Calculated properties

With r2SCAN+rVV10, we obtain for NpScBa2S6 (P21/c, No. 14) a volume per atom of 25.6 Å^3/atom.

With HSE06, we obtain for omeiite (OsAs2) (Pnnm, No. 58) a calculated band gap Eg of 1.27 eV. Experiment gives it an optical gap of 0.9 eV (300 K, direct).